Relaxed structures from a DFT study of interstitial C near the interface of SiO2 on 4H-SiC(1-100)

They can include metastable forms and reference structures, such as a clean host or a free molecule. Learned potentials proposed many of the starting structures, and made any amorphous part.

A periodic cell (C81H4O69Si112, charge +1, net moment 1 μB), relaxed in r2SCAN:
266
Lattice="12.3112 0 0 0 10.0772 0 -0.1149 0.7693 25.09" pbc="T T T"
C 4.627 7.168 0.134
C 9.196 4.79 0.201
Si 4.519 5.252 0.154
C 7.751 7.069 0.164
C 1.523 7.17 0.231
H 3.062 10.019 0.172
Si 1.523 5.276 0.316
C 10.775 7.079 0.315
C 6.119 4.55 0.994
Si 6.114 2.664 1.128
Si 3.045 2.76 1.119
C 12.284 4.53 1.138
Si 3.083 7.751 1.125
Si 6.157 7.753 1.067
Si -0.001 2.639 1.157
C 3.058 4.654 1.191
Si 9.231 7.7 1.203
Si 0.011 7.768 1.166
C 3.066 9.62 1.196
C 6.184 9.629 1.153
C 9.211 9.609 1.188
C 12.264 9.635 1.189
Si 9.197 2.518 1.343
C 9.208 4.379 1.478
Si 1.524 0.187 2.047
Si 4.612 0.187 2.027
C 1.542 2.082 2.032
C 4.574 2.087 2.003
Si 7.67 0.131 2.109
Si 10.757 0.135 2.115
C 7.618 2.029 2.112
C 10.787 2.036 2.119
Si 6.157 5.201 2.858
Si 12.287 5.191 2.94
C -0.012 7.09 2.923
C 3.078 7.122 2.912
C 6.171 7.096 2.852
Si 3.072 5.234 2.953
C 9.23 7.069 2.962
Si 9.243 5.199 3.119
Si 1.534 2.694 3.825
Si 4.594 2.693 3.805
C 1.525 4.585 3.831
C 4.624 4.583 3.793
C 7.657 4.567 3.85
Si 1.535 7.73 3.822
Si 4.621 7.733 3.792
Si 7.677 7.708 3.832
C 1.522 9.619 3.821
C 4.617 9.623 3.805
Si 7.662 2.675 3.874
Si 10.777 2.673 3.887
C 10.791 4.562 3.899
Si 10.779 7.712 3.853
C 7.688 9.591 3.862
C 10.759 9.594 3.869
Si -0.002 0.163 4.741
Si 3.069 0.169 4.707
Si 6.139 0.164 4.726
C 0.004 2.059 4.734
C 3.066 2.067 4.702
C 6.124 2.058 4.713
C 9.221 2.056 4.738
Si 9.223 0.156 4.754
Si 1.524 5.212 5.622
Si 4.613 5.211 5.587
Si 7.667 5.207 5.636
C 1.528 7.106 5.605
C 4.618 7.107 5.575
C 7.685 7.097 5.604
C 10.768 7.097 5.623
Si 10.779 5.208 5.662
Si -0.009 2.69 6.513
Si 3.062 2.691 6.483
Si 6.136 2.686 6.486
Si 9.227 2.688 6.521
C -0.007 4.579 6.532
C 3.073 4.582 6.492
C 6.13 4.574 6.489
C 9.224 4.578 6.509
Si -0.008 7.729 6.519
Si 3.076 7.727 6.489
Si 6.148 7.73 6.49
Si 9.226 7.727 6.51
C -0.01 9.615 6.509
C 3.065 9.616 6.483
C 6.147 9.615 6.492
C 9.23 9.614 6.517
C 4.602 2.063 7.344
C 1.522 2.065 7.374
C 7.679 2.065 7.372
C 10.77 2.074 7.413
Si 1.528 10.248 7.39
Si 4.604 10.245 7.37
Si 7.686 10.248 7.39
Si 10.769 10.252 7.413
Si -0.024 5.214 8.313
Si 3.072 5.211 8.292
Si 6.134 5.212 8.26
Si 9.224 5.215 8.294
C -0.019 7.107 8.3
C 3.077 7.105 8.273
C 6.159 7.104 8.255
C 9.227 7.108 8.282
Si 1.508 2.687 9.148
Si 4.607 2.693 9.101
Si 7.677 2.697 9.146
C 7.669 4.584 9.119
C 4.611 9.604 9.133
Si 10.768 2.703 9.209
C 1.514 4.577 9.167
C 4.62 4.582 9.182
C 10.745 4.595 9.231
Si 1.532 7.733 9.168
Si 4.635 7.721 9.156
Si 7.69 7.737 9.168
Si 10.747 7.738 9.201
C 1.52 9.619 9.165
C 7.694 9.622 9.158
C 10.771 9.627 9.185
C 3.07 2.037 9.933
C 6.123 2.061 9.978
C 9.211 2.072 10.04
Si 3.077 10.218 10.024
Si 6.142 10.254 10.012
C 0.003 2.089 10.121
Si -0.008 10.262 10.094
Si 9.23 10.265 10.062
Si 1.504 5.228 10.936
Si 7.659 5.227 10.87
C 1.535 7.118 10.943
C 4.676 7.105 10.939
C 7.694 7.125 10.949
Si 4.66 5.212 11.002
Si 10.733 5.251 11.042
C 10.727 7.143 11.007
Si 3.053 2.693 11.632
Si 6.08 2.669 11.736
Si 9.222 2.681 11.816
C 3.05 4.581 11.764
C 9.133 4.558 11.799
Si 3.125 7.691 11.791
Si -0.014 7.759 11.822
Si 6.185 7.794 11.842
C 3.088 9.562 11.804
C 6.15 9.667 11.777
C 9.233 9.687 11.848
Si 0.001 2.75 11.942
C 6.218 4.543 11.877
C -0.026 4.644 11.936
Si 9.189 7.811 11.889
C -0.008 9.621 11.883
C 4.529 2.081 12.613
C 1.625 2.045 12.66
C 7.617 2.11 12.652
C 10.75 2.084 12.727
Si 1.577 10.219 12.686
Si 4.603 10.268 12.671
Si 7.661 10.322 12.689
Si 10.775 10.289 12.795
O 8.704 4.937 13.17
O 3.298 6.92 13.244
O -0.053 7.101 13.324
Si 3.004 5.33 13.472
O 6.39 7.479 13.467
O 8.984 7.552 13.519
Si 7.16 4.443 13.551
Si 0.098 5.501 13.621
H 10.684 2.468 13.755
O 7.316 2.828 13.905
O 2.133 2.51 13.964
Si 3.777 2.767 14.148
H 4.633 9.806 14.075
O 1.575 5.242 14.211
O 1.708 9.704 14.209
O 7.619 9.708 14.2
O 4.018 4.396 14.343
Si 7.661 8.078 14.341
O 10.832 9.828 14.363
O 11.38 5.067 14.781
O 6.65 5.119 14.894
O 4.206 2.083 15.52
O 2.787 7.762 15.738
Si 1.748 9.012 15.66
O 7.641 7.799 15.932
Si 11.184 9.425 15.895
O 0.229 8.531 15.977
Si 11.308 4.702 16.354
Si 6.09 5.182 16.408
O 10.971 3.122 16.48
O 5.056 6.433 16.472
O 9.943 8.694 16.587
O 2.265 10.144 16.709
O 11.498 0.637 16.8
Si 3.961 7.545 16.845
Si 4.177 2.861 16.943
O 5.465 3.809 16.994
O 10.093 5.516 17.022
O 2.929 3.881 17.098
O 0.419 4.955 17.128
O 4.586 9.046 17.14
Si 8.495 8.378 17.221
O 7.388 5.306 17.317
Si 11.667 2.054 17.477
O 0.904 2.449 17.717
Si 3.537 10.185 17.721
Si 1.501 3.953 17.83
O 7.754 9.681 17.901
O 4.136 1.597 17.966
Si 8.799 5.588 17.989
O 3.187 7.116 18.213
O 8.681 7.191 18.343
O 11.004 2.15 18.942
O 8.961 4.418 19.12
O 3.046 9.631 19.167
O 1.757 4.362 19.374
Si 7.981 10.279 19.421
Si 3.231 8.059 19.531
O 9.547 9.837 19.584
O 7.873 1.86 19.686
O 4.721 7.882 20.117
Si 8.548 3.3 20.246
O 11.611 8.164 20.392
O 6.93 9.449 20.397
Si 11.23 2.18 20.543
O 2.004 7.625 20.463
Si 10.598 9.405 20.727
Si 1.162 4.345 20.871
O 0.154 3.091 21.036
O 6.947 6.803 20.962
Si 6.059 8.17 20.953
O 11.466 0.659 21.071
O 9.848 2.822 21.098
O 0.341 5.739 21.094
Si 0.547 7.35 21.084
O 7.712 4.251 21.316
O 2.406 4.128 21.932
O 9.551 9.017 21.898
Si 7.659 5.744 21.957
O 9.092 6.456 22.393
O 5.516 8.328 22.475
O 0.591 7.895 22.6
Si 9.271 7.952 23.035
O 2.956 8.938 23.093
O 6.867 5.658 23.392
Si 2.736 4.473 23.473
Si 1.429 8.783 23.633
Si 4.501 8.9 23.575
O 4.073 5.397 23.743
H 11.315 5.777 23.695
O 0.798 10.301 23.69
O 4.992 10.465 23.727
O 7.672 0.912 23.853
O 10.514 0.882 23.89
O 1.47 5.398 23.914
O 7.926 8.341 23.905
O 10.553 8.229 24.005
Si 6.191 1.092 24.544
Si 12.007 1.036 24.558
Si 9.09 1.178 24.606
O 2.865 3.235 24.563
O 5.985 2.703 24.742
O -0.088 2.657 24.765
O 9.095 2.805 24.883
Si 7.3 5.983 24.916
Si 10.896 6.022 25.079

A periodic cell (C81H4O69Si112, charge +1, net moment 1 μB), relaxed in r2SCAN:
266
Lattice="12.3112 0 0 0 10.0772 0 -0.1149 0.7693 25.09" pbc="T T T"
C 4.614 7.179 0.137
C 8.884 4.885 0.2
Si 4.445 5.268 0.164
C 7.728 7.07 0.167
C 1.516 7.165 0.231
H 3.054 10.02 0.175
Si 10.9 5.153 0.29
Si 1.5 5.277 0.329
C 10.767 7.017 0.355
C 6.022 4.558 0.983
Si 6.107 2.675 1.113
Si 3.042 2.761 1.125
Si 3.071 7.756 1.128
Si 6.141 7.775 1.071
Si 0.024 2.622 1.18
C 0.05 4.511 1.22
C 3.028 4.655 1.204
Si 0.003 7.748 1.176
Si 9.228 7.704 1.205
C 3.066 9.62 1.199
C 6.185 9.648 1.151
C 9.212 9.61 1.185
C 12.267 9.618 1.197
Si 9.247 2.563 1.309
C 9.422 4.438 1.347
Si 4.611 0.194 2.027
C 1.559 2.066 2.05
C 4.578 2.09 2
Si 10.762 0.132 2.116
Si 1.527 0.176 2.057
Si 7.681 0.159 2.095
C 10.802 2.026 2.12
C 7.646 2.073 2.074
Si 6.144 5.213 2.841
C 6.173 7.106 2.846
C 0 7.085 2.94
C 3.08 7.125 2.916
Si 0.013 5.187 2.985
Si 3.071 5.237 2.963
C 9.239 7.077 2.96
Si 9.271 5.204 3.066
Si 1.548 2.691 3.837
Si 4.602 2.697 3.802
Si 7.677 2.686 3.846
C 4.629 4.589 3.791
C 7.675 4.577 3.792
Si 1.542 7.732 3.833
Si 4.623 7.74 3.792
Si 7.686 7.719 3.822
C 1.529 9.618 3.83
C 4.623 9.628 3.804
C 7.694 9.606 3.848
Si 10.786 2.673 3.882
C 1.549 4.581 3.865
C 10.796 4.563 3.89
Si 10.787 7.713 3.856
C 10.765 9.595 3.87
Si 0.003 0.164 4.743
Si 3.077 0.171 4.71
Si 6.148 0.172 4.719
Si 9.229 0.162 4.748
C 0.011 2.06 4.737
C 3.08 2.068 4.707
C 6.139 2.066 4.697
C 9.226 2.062 4.729
Si 1.539 5.213 5.641
Si 4.621 5.215 5.585
Si 7.682 5.215 5.605
C 1.537 7.107 5.614
C 4.625 7.111 5.573
C 7.693 7.104 5.593
C 10.776 7.098 5.624
Si 10.783 5.209 5.655
Si -0.002 2.692 6.513
Si 3.074 2.693 6.486
Si 6.15 2.69 6.474
Si 9.233 2.692 6.513
C -0.002 4.581 6.532
C 3.088 4.584 6.501
C 6.147 4.578 6.47
C 9.228 4.582 6.496
Si -0.001 7.73 6.522
Si 3.085 7.731 6.493
Si 6.157 7.734 6.484
Si 9.233 7.731 6.505
C -0.003 9.617 6.511
C 3.075 9.619 6.485
C 6.156 9.62 6.485
C 9.236 9.618 6.511
C 4.616 2.067 7.339
C 1.53 2.068 7.373
C 7.687 2.068 7.366
C 10.775 2.077 7.409
Si 4.615 10.249 7.367
Si 1.536 10.251 7.39
Si 7.694 10.252 7.386
Si 10.775 10.254 7.41
Si 6.146 5.215 8.249
C 6.167 7.107 8.249
Si -0.019 5.216 8.312
Si 3.083 5.214 8.296
Si 9.229 5.218 8.285
C -0.012 7.109 8.301
C 3.086 7.108 8.275
C 9.233 7.111 8.276
Si 1.516 2.69 9.146
Si 4.619 2.696 9.097
Si 7.686 2.699 9.141
C 7.677 4.587 9.112
C 4.621 9.608 9.129
Si 10.774 2.706 9.204
C 1.522 4.58 9.165
C 4.634 4.585 9.178
C 10.75 4.597 9.226
Si 1.54 7.736 9.168
Si 4.645 7.724 9.154
Si 7.697 7.74 9.164
Si 10.754 7.741 9.198
C 1.527 9.622 9.164
C 7.701 9.625 9.153
C 10.777 9.629 9.182
C 3.08 2.04 9.929
C 6.133 2.063 9.975
C 9.218 2.074 10.036
Si 3.086 10.22 10.021
Si 6.15 10.257 10.009
C 0.01 2.091 10.117
Si -0.002 10.264 10.091
Si 9.237 10.267 10.059
Si 1.511 5.23 10.934
Si 7.666 5.23 10.865
C 1.542 7.121 10.943
C 4.685 7.107 10.936
C 7.701 7.128 10.944
Si 4.671 5.214 10.998
Si 10.739 5.253 11.037
C 10.733 7.145 11.003
Si 3.062 2.696 11.629
Si 6.088 2.671 11.733
Si 9.23 2.683 11.813
C 3.059 4.583 11.759
C 9.14 4.56 11.795
Si 3.132 7.693 11.789
Si -0.008 7.76 11.821
Si 6.193 7.796 11.839
C 3.096 9.564 11.8
C 6.157 9.67 11.774
C 9.239 9.689 11.844
Si 0.008 2.752 11.938
C 6.226 4.545 11.874
C -0.02 4.646 11.933
Si 9.196 7.813 11.886
C -0.002 9.622 11.879
C 4.537 2.084 12.611
C 7.625 2.113 12.649
C 1.633 2.047 12.655
C 10.757 2.085 12.723
Si 1.583 10.221 12.68
Si 4.611 10.271 12.669
Si 7.668 10.324 12.686
Si 10.781 10.29 12.791
O 8.711 4.94 13.166
O 3.307 6.923 13.242
O -0.051 7.101 13.322
Si 7.168 4.445 13.548
Si 3.011 5.332 13.468
O 6.397 7.481 13.464
O 8.99 7.555 13.515
Si 0.102 5.501 13.62
H 10.691 2.47 13.751
O 7.324 2.83 13.902
O 2.14 2.511 13.96
Si 3.783 2.769 14.146
H 4.641 9.808 14.072
O 1.581 5.244 14.206
O 1.712 9.705 14.202
O 7.626 9.71 14.197
O 4.023 4.398 14.341
Si 7.667 8.08 14.338
O 10.835 9.826 14.358
O 11.386 5.063 14.78
O 6.653 5.118 14.89
O 4.209 2.087 15.52
O 2.791 7.767 15.735
Si 1.751 9.016 15.654
O 7.647 7.802 15.929
Si 11.188 9.426 15.891
O 0.233 8.534 15.973
Si 11.307 4.702 16.354
Si 6.09 5.185 16.403
O 10.964 3.124 16.488
O 5.061 6.441 16.462
O 9.948 8.696 16.587
O 2.268 10.154 16.698
O 11.5 0.641 16.791
Si 3.966 7.55 16.841
Si 4.175 2.863 16.944
O 5.458 3.818 16.993
O 10.093 5.518 17.019
O 2.92 3.874 17.102
O 0.417 4.954 17.128
O 4.588 9.051 17.141
Si 8.499 8.38 17.219
O 7.388 5.308 17.312
Si 11.655 2.052 17.483
O 0.89 2.449 17.736
Si 3.534 10.188 17.717
Si 1.493 3.95 17.837
O 7.76 9.682 17.901
O 4.137 1.599 17.966
Si 8.798 5.59 17.986
O 3.199 7.113 18.209
O 8.682 7.192 18.34
O 10.977 2.124 18.944
O 8.954 4.423 19.121
O 3.029 9.63 19.157
O 1.746 4.364 19.38
Si 7.966 10.282 19.423
Si 3.219 8.06 19.525
O 9.518 9.829 19.63
O 7.853 1.864 19.668
O 4.697 7.899 20.14
Si 8.521 3.3 20.236
O 1.99 7.611 20.444
O 11.611 8.17 20.379
O 6.903 9.468 20.395
Si 11.198 2.171 20.546
Si 10.587 9.39 20.753
Si 1.13 4.344 20.869
O 6.938 6.819 20.918
O 0.122 3.09 21.024
Si 6.047 8.183 20.952
O 11.437 0.658 21.094
O 9.815 2.82 21.096
O 0.313 5.74 21.087
Si 0.536 7.347 21.074
O 7.655 4.241 21.291
O 2.362 4.127 21.942
Si 7.608 5.74 21.919
O 9.583 8.943 21.938
O 9.053 6.39 22.381
O 5.533 8.332 22.488
O 0.598 7.893 22.587
Si 9.313 7.855 23.061
O 2.955 8.933 23.087
O 6.74 5.702 23.318
Si 2.676 4.48 23.482
Si 1.426 8.775 23.63
Si 4.497 8.905 23.573
O 3.991 5.438 23.746
O 0.805 10.296 23.694
O 4.99 10.47 23.725
O 10.522 0.841 23.9
O 7.676 0.908 23.857
O 1.392 5.378 23.934
O 7.978 8.31 23.931
H 10.925 5.41 24.003
O 10.613 8.063 24.017
Si 6.191 1.101 24.538
Si 12.014 1.022 24.569
Si 9.099 1.175 24.604
O 2.851 3.244 24.569
O 5.984 2.714 24.726
O -0.077 2.642 24.784
O 9.129 2.803 24.862
Si 7.09 6.02 24.853

A periodic cell (C81H4O69Si112, charge +1, net moment 1 μB), relaxed in r2SCAN:
266
Lattice="12.3112 0 0 0 10.0772 0 -0.1149 0.7693 25.09" pbc="T T T"
C 4.608 7.169 0.144
Si 4.466 5.265 0.166
C 7.738 7.009 0.181
C 1.506 7.161 0.236
H 3.043 10.015 0.172
Si 1.513 5.278 0.333
Si 10.938 5.161 0.367
C 10.76 7.011 0.363
C 8.734 4.19 0.49
C 6.019 4.548 1.019
Si 9.16 2.475 1.065
Si -0.006 2.603 1.147
Si 6.082 2.654 1.107
Si 3.026 2.757 1.122
Si 3.068 7.754 1.129
Si 6.156 7.753 1.057
C 6.166 9.631 1.147
C 0.061 4.5 1.228
C 3.033 4.652 1.205
Si 9.202 7.657 1.234
Si -0.001 7.753 1.188
C 3.051 9.616 1.196
C 9.188 9.554 1.179
C 12.249 9.62 1.195
C 9.425 4.783 1.453
Si 4.598 0.185 2.023
C 1.531 2.065 2.034
C 4.555 2.081 1.995
C 7.635 2.054 2.031
C 10.718 2.08 2.033
Si 7.662 0.142 2.08
Si 10.726 0.149 2.086
Si 1.514 0.176 2.052
Si 6.138 5.221 2.858
C -0.01 7.1 2.949
C 3.073 7.132 2.918
C 6.172 7.114 2.854
Si 0.012 5.201 3.002
Si 3.07 5.245 2.964
C 9.236 7.158 3.03
Si 9.263 5.314 3.163
Si 1.531 2.701 3.824
Si 4.591 2.705 3.794
Si 7.683 2.698 3.809
Si 10.747 2.705 3.832
C 4.62 4.597 3.799
C 7.674 4.593 3.803
Si 1.537 7.745 3.837
Si 4.62 7.748 3.792
Si 7.668 7.756 3.845
C 1.518 9.63 3.828
C 4.612 9.636 3.804
C 7.677 9.633 3.85
C 1.546 4.592 3.866
C 10.795 4.595 3.911
Si 10.787 7.763 3.877
C 10.759 9.64 3.858
Si -0.008 0.194 4.732
Si 3.067 0.181 4.707
Si 6.135 0.193 4.714
Si 9.218 0.187 4.741
C -0.017 2.087 4.705
C 3.065 2.079 4.698
C 6.137 2.086 4.677
C 9.215 2.083 4.713
Si 1.535 5.226 5.644
Si 4.612 5.226 5.589
Si 7.671 5.228 5.616
C 1.531 7.121 5.616
C 4.617 7.123 5.575
C 7.681 7.12 5.606
C 10.774 7.124 5.635
Si 10.787 5.231 5.671
Si -0.017 2.71 6.496
Si 3.063 2.706 6.479
Si 6.144 2.704 6.462
Si 9.225 2.71 6.501
C -0.003 4.598 6.539
C 3.081 4.596 6.504
C 6.137 4.591 6.474
C 9.224 4.602 6.5
Si 3.078 7.744 6.494
Si 6.146 7.749 6.489
Si 9.226 7.75 6.51
Si -0.005 7.751 6.527
C -0.012 9.638 6.503
C 3.065 9.632 6.483
C 6.146 9.637 6.482
C 9.228 9.637 6.506
C 4.609 2.08 7.329
C 1.517 2.083 7.362
C 7.68 2.085 7.357
C 10.765 2.094 7.4
Si 1.527 10.266 7.386
Si 4.606 10.263 7.365
Si 7.686 10.268 7.381
Si 10.767 10.272 7.405
Si -0.022 5.231 8.316
Si 3.076 5.226 8.298
Si 6.138 5.229 8.251
Si 9.223 5.234 8.288
C -0.017 7.125 8.304
C 3.079 7.121 8.277
C 6.158 7.121 8.253
C 9.227 7.127 8.28
Si 1.506 2.703 9.14
Si 4.612 2.709 9.091
Si 7.678 2.713 9.135
C 7.671 4.6 9.112
C 4.613 9.62 9.128
C 7.694 9.639 9.15
Si 10.767 2.72 9.199
C 1.515 4.592 9.168
C 4.627 4.597 9.179
C 10.745 4.611 9.226
Si 1.534 7.749 9.171
Si 4.637 7.737 9.156
Si 7.69 7.754 9.165
Si 10.748 7.755 9.199
C 1.52 9.635 9.162
C 10.77 9.644 9.18
C 3.071 2.053 9.922
C 6.126 2.075 9.97
C 9.211 2.087 10.03
Si 3.078 10.233 10.02
Si 6.143 10.269 10.007
C 0.001 2.103 10.113
Si -0.008 10.277 10.091
Si 9.23 10.28 10.056
Si 1.505 5.241 10.937
Si 7.66 5.241 10.864
C 1.536 7.132 10.945
C 4.678 7.118 10.938
C 7.694 7.139 10.944
Si 4.664 5.225 10.999
Si 10.734 5.265 11.038
C 10.727 7.157 11.004
Si 3.054 2.706 11.625
Si 6.081 2.682 11.729
Si 9.223 2.693 11.809
C 3.053 4.594 11.761
C 9.135 4.57 11.793
Si 3.126 7.704 11.791
Si -0.015 7.77 11.823
Si 6.186 7.807 11.839
C 3.09 9.575 11.8
C 6.151 9.68 11.771
C 9.233 9.7 11.842
Si 0 2.762 11.937
C 6.221 4.555 11.873
C -0.027 4.656 11.936
Si 9.19 7.824 11.885
C -0.007 9.633 11.882
C 4.53 2.094 12.605
C 7.618 2.121 12.644
C 1.626 2.056 12.653
C 10.75 2.094 12.722
Si 1.579 10.23 12.687
Si 4.605 10.281 12.666
Si 7.662 10.333 12.684
Si 10.774 10.299 12.792
O 8.707 4.948 13.165
O 3.301 6.932 13.244
O -0.059 7.11 13.324
Si 7.164 4.452 13.544
Si 3.006 5.341 13.47
O 6.391 7.491 13.464
O 8.984 7.564 13.514
Si 0.095 5.51 13.624
H 10.682 2.482 13.749
O 7.319 2.837 13.898
O 2.133 2.525 13.956
Si 3.777 2.777 14.142
H 4.638 9.819 14.069
O 1.576 5.254 14.208
O 1.716 9.716 14.211
O 7.62 9.719 14.196
O 4.018 4.405 14.342
Si 7.662 8.088 14.338
O 10.828 9.83 14.359
O 11.382 5.072 14.788
O 6.653 5.123 14.887
O 4.202 2.084 15.512
O 2.789 7.76 15.74
Si 1.752 9.013 15.66
O 7.645 7.803 15.929
Si 11.185 9.419 15.889
O 0.231 8.528 15.966
Si 11.31 4.696 16.36
Si 6.092 5.178 16.401
O 10.974 3.115 16.482
O 5.063 6.433 16.46
O 9.949 8.685 16.589
O 2.266 10.135 16.722
O 11.5 0.63 16.793
Si 3.971 7.544 16.84
Si 4.178 2.854 16.938
O 5.462 3.807 16.985
O 10.096 5.499 17.041
O 2.926 3.868 17.1
O 0.422 4.946 17.132
O 4.597 9.044 17.131
Si 8.5 8.368 17.223
O 7.39 5.296 17.309
Si 11.662 2.043 17.48
O 0.897 2.439 17.731
Si 3.547 10.175 17.724
Si 1.5 3.941 17.835
O 7.763 9.667 17.914
O 4.143 1.59 17.961
Si 8.794 5.574 17.998
O 3.218 7.107 18.215
O 8.678 7.179 18.344
O 10.987 2.116 18.942
O 8.936 4.407 19.138
O 3.078 9.614 19.176
O 1.757 4.35 19.378
Si 7.977 10.257 19.438
Si 3.257 8.04 19.54
O 9.533 9.812 19.632
O 7.859 1.837 19.69
O 4.734 7.853 20.154
Si 8.525 3.276 20.254
O 11.648 8.163 20.346
O 6.932 9.426 20.415
Si 11.211 2.156 20.544
O 2.025 7.594 20.458
Si 10.613 9.367 20.74
Si 1.14 4.334 20.866
O 0.134 3.077 21.022
O 6.967 6.782 20.998
Si 6.074 8.147 20.986
O 9.831 2.801 21.099
O 0.324 5.731 21.078
Si 0.559 7.338 21.064
O 11.45 10.718 21.09
O 7.667 4.202 21.327
O 2.369 4.127 21.943
O 9.62 8.876 21.919
Si 7.632 5.687 21.988
O 9.089 6.325 22.449
O 5.545 8.322 22.512
O 0.587 7.889 22.578
Si 9.327 7.82 23.064
O 2.953 8.882 23.077
O 6.823 5.631 23.413
Si 2.681 4.48 23.482
Si 1.427 8.756 23.626
Si 4.489 8.886 23.581
O 0.832 10.285 23.698
O 4.938 10.462 23.732
O 7.621 0.777 23.823
O 4.006 5.424 23.751
O 1.395 5.381 23.935
O 8.019 8.295 23.939
O 10.537 10.725 23.879
O 10.631 7.993 24.026
H 10.644 5.371 24.109
Si 9.08 0.964 24.539
Si 6.167 1.068 24.529
Si 12.001 0.979 24.552
O 2.837 3.241 24.566
O 9.158 2.571 24.698
O 5.988 2.689 24.716
O 12.19 2.61 24.752
Si 7.195 5.95 24.955
